Calculated properties

Formula; Symmetry; Method; Remark; Result
N3PSc4; Pm-3m; HSE06; doubtful: the cell and its end members may not have kept one structure; energy of mixing from ScN and ScP in the Fm-3m structure 391.9 meV/atom
δ′-dititanium nitride; -; GFN1-xTB (tight binding); without LO-TO splitting; highest zone-center phonon 326 cm-1